crystal; system; functional; remark; oxygen-17 quadrupolar coupling C_Q [MHz]
InGaZnO4 in a low-density amorphous state at 5.24 g/cm³; "O atom (bonded to 1 In, 2 Ga and 1 Zn; 3.61 Å from the defect) at interstitial H (charge +1; as a hydroxyl; nearest metals Zn at 2.5 Å, In at 2.7 Å, Ga at 3.2 Å, Ga at 3.4 Å and Zn at 3.5 Å)"; HSE06 on r2SCAN geometries; "such values missed their lab check; a learned potential made the glass"; -3.15